First-principles data

With r2SCAN on HSE06 geometries, we obtain for a substitutional Mo impurity (MoSi) in diamond cubic elemental silicon in Fd-3m, cubic (charge -1, spin 1/2, about D2d symmetry, nucleus: Si with 4 Si at 2.35 to 2.36 Å, 4.51 Å from the atom with the most spin, mean of 8 alike) a site spin magnetisation (Voronoi-cell integration) of -0.001 electrons.
Calculations on an interstitial Ti atom (Ti_i) in monoclinic hafnium(IV) oxide (charge +3, spin 1/2, about C1 symmetry, nucleus: Hf with 7 O at 2.02 to 2.28 Å, 3.44 Å from the atom with the most spin) with DD-PBE0 on HSE06 geometries yield a site spin magnetisation (Voronoi-cell integration) of 0.003 electrons.
With r2SCAN on HSE06 geometries, we obtain for substitutional Ga on the Si site (GaSi) in 4H-carborundum (4H polytype, charge 0, spin 1/2, on the hexagonal site of Si, about C1 symmetry, nucleus: Si with 4 C at 1.87 to 1.91 Å, 1.87 Å from the atom with the most spin) a site spin magnetisation (Voronoi-cell integration) of 0.005 electrons.